DFT results

[r²SCAN] Ir-Al compound IrAl3 (space group #166), (11-20) surface plane, t_film = 5.8 Å: work function = 4.45 eV
[GGA-PBE] PtCdSb3 (space group I4mm), sheet, 3 layers (remark: doubtful): work function = 4.35 eV
[GGA-PBE] Ga3AlN4 (space group C2/m), (010) surface, 6.0 Å film (remark: doubtful): work function = 4.78 eV [expt.: Al0.25Ga0.75N (alloy, P63mc): work function = 3.2 eV (film, (0001) face, Si-doped n-type, Al/Ga-polarity, 20 nm strained on GaN, cleaned surface, UPS)]
[GGA-PBEsol] Zn-Al compound Zn2Al3, (010) slab, thickness ≈ 14 Å, indexed as {110} in the underlying cubic cell, In substituted for the outermost Al: work function = 4.03 eV